Calculated properties

Within r2SCAN, Ca3ScTi2O9 [P-3m1, #164] is found to have an E_form of -3.2 eV atom⁻¹.
Within PBEsol+SOC, the Mg_Pb defect in plattnerite (PbO2) (25% Mg) is found to have a total magnetization of the cell of 2 μ_B, a largest local magnetic moment (spin contribution) of 0.295 μ_B and a maximum magnitude of the site-projected orbital moment of 0.003 μ_B.